Simulation summary

Task: estimate the MACE-MPA-0 (machine-learned potential) result for tetragonal Sn4Se5 (I4/m) (+3% shear strain between [100] and [001]).
Answer: strain energy Es 0.854 meV/atom and shear stress τ 0.329 GPa

Task: estimate the r2SCAN+rVV10 result for monoclinic ZrS2O8 (C2/m) (on the lattice of PtS2O8).
Answer: median of the energy distribution of optical transitions 11.32 eV

Task: estimate the DFT-r2SCAN result for Pt2NiAgCo8 (P2/m) (+1% uniaxial strain along [010]).
Answer: V/N 12.3 Å^3/atom

Task: estimate the SevenNet-l3i5 (machine-learned potential) result for rhombohedral Ta2TiCr2C5 (R3m).
Answer: polycrystalline shear modulus in the Voigt-Reuss-Hill approximation 133.9 GPa, E_VRH 343.7 GPa, elastic constant C11 443.3 GPa, elastic constant C12 174.2 GPa, elastic constant C13 186.0 GPa and elastic constant C33 400.8 GPa

Task: estimate the DFT-r2SCAN result for hexagonal BiIn2Cu6Sb (P-6m2).
Answer: D_calc 8.716 g/cm^3, average nearest-neighbor distance 2.554 Å, a 4.429 Å, length of lattice vector c 10.56 Å and avg. NN distance at the Cu site (11 neighbors) 2.817 Å

Q: What does DFT-PBEsol give for orthorhombic Pd4RuFe5 (Cmmm) (-3% biaxial strain in the (100) plane)?
A: The largest Fe–ligand distance in the first coordination shell is 2.712 Å and the perpendicular strain ε⊥ along the (100) normal is 3.621 %.

Q: What does DFT-HSE06 give for cubic Co4P6N12O (I-43m) (remark: not the ground state)?
A: The theoretical VBM–CBM gap is 3.95 eV.

Task: estimate the PET-MAD-S 1.6 (machine-learned potential) result for monoclinic Sn4CoPd2 (C2/m) (-1.5% biaxial strain in the (001) plane).
Answer: V/N 19.6 Å^3/atom

Q: What does DFT-HSE06 give for tetragonal HfOSe (P4/nmm) (-2.25% biaxial strain in the (110) plane, other dimensions held)?
A: The theoretical minimum direct band gap is 1.364 eV, the strain energy Es is 18.85 meV/atom and the mean in-plane normal stress in the tension-positive convention is -9.735 GPa.

Task: estimate the DFT-HSE06 result for NiPbBr6 (R-3).
Answer: electron effective mass m* 0.51 mₑ

Task: estimate the SevenNet-l3i5 (machine-learned potential) result for tetragonal MoV2Ge2 (P4/mbm) (remark: doubtful: it relaxed to a cell whose proportions differ from the given one's by over 8%).
Answer: V/N 14.8 Å^3/atom

Task: estimate the DFT-r2SCAN result for LuCuCdAs2 (P3m1) (on the lattice of LuCuZnAs2).
Answer: average nearest-neighbor distance 2.551 Å and avg. NN distance at the Cd site (4 neighbors) 2.571 Å

Task: estimate the SCAN+rVV10 result for monoclinic InSH (Pm) (+2% uniaxial strain along [001]).
Answer: harmonic average of the effective mass of holes over crystal directions 2.512 mₑ

Task: estimate the SevenNet-l3i5 (machine-learned potential) result for MgHg5Te6 (P3m1) (+1.5% uniaxial strain along [11-20], other dimensions held).
Answer: strain energy Es 1.226 meV/atom and σ (uniaxial, tension positive) 0.706 GPa

Task: estimate the TPSS result for tetragonal TaTiPb2O6 (P4/mmm).
Answer: mean density of states in a window of roughly ±0.2 eV centred on EF 0.303 states/eV per atom, spin polarization near EF 31.99 % and maximum atom-resolved spin moment 0.518 Bohr magnetons

Task: estimate the DFT-HSE06 result for tetragonal Cu2GdO4 (I4_1/a).
Answer: net magnetic moment μ 1.14 μB/atom